Computed values

WMo in #65, under biaxial strain of +2% in the (100) plane, other dimensions fixed by PET-OMat-S (machine-learned potential) (remark: without LO-TO splitting) -> highest-frequency Γ mode without LO–TO splitting 214 cm^-1
AlGa2Sb3S9, sheet by HSE06 -> calculated smallest valence-to-conduction band gap at the same k-point 1.770 eV
Sr2GaSbO6 in P4/mmm by PBE (remark: doubtful) -> hole effective mass m_h* harmonically averaged over directions 1.398 m₀
GeSi5N8 in Pm, -1.6% biaxial strain in the (001) plane by PBEsol -> lattice parameter a 7.555 Å, b-axis lattice constant 2.892 Å, unit cell dimension c 7.742 Å, density 3.653 g cm⁻³, mean NN distance 1.732 Å, minimum first-shell distance around Si 1.718 Å
CoCdSb2S2 in #6 by LDA -> density of states within about 0.2 eV of the Fermi energy 0.257 states/eV per atom, polycrystalline shear modulus in the Voigt-Reuss-Hill approximation 35.63 GPa, modulus of elasticity (Hill average) 94.48 GPa, Voigt-Reuss-Hill Poisson ratio ν_VRH 0.326, longitudinal acoustic velocity (polycrystalline average) 4.566 km/s, isotropic aggregate V_S 2.320 km/s
CaFeSi2O6 in C2/c, spins alternating (001) planes by AM05 (remark: doubtful: it includes the strain energy of another functional's geometry) -> ΔE relative to the FM-initialized calculation 236.0 meV per Fe atom
TiTaW in #74, uniaxial strain ∥ [001]: -3.6% by EAM (force field) -> energy relative to the unstrained structure 11.52 meV per atom, stress along the uniaxial loading direction (positive for tension) -5.523 GPa
rutile VO2, uniaxial [001] strain of -3.6%, laterally clamped by MACE-MPA-0 (machine-learned potential) -> energy relative to the unstrained structure 14.83 meV per atom, stress along the uniaxial loading direction (positive for tension) -12.83 GPa